- Hf3Ga3Al2 (Pmmm), in the Ti3Ga3Al2 lattice: PBEsol elastic Debye temperature θD 406.7 K
- PbTi2GeO6 (Fm-3m), at 8 GPa: LDA calculated Eg^dir 1.738 eV
- PbSn5Te6 (C2/m): r²SCAN mean atomic volume 32.8 Å³ per atom
- ZrPd2Sb (P63/mmc), in the ZrNi2Sb lattice: AM05 density of states within about 0.2 eV of the Fermi energy 0.536 states/eV per atom